According to rVV10, a neutral magnesium vacancy defect (VMg) in CdI2-type anhydrous magnesium chloride (biaxially strained by +1% in the (0001) plane, cell of 27 atoms) has a computed widest band gap in the vicinity of the Fermi level of 4.950 eV and a computed energy gap between occupied and unoccupied states of 0.000 eV. In the lab, undoped MgCl2 (R-3m) shows a band gap of 9.2 eV.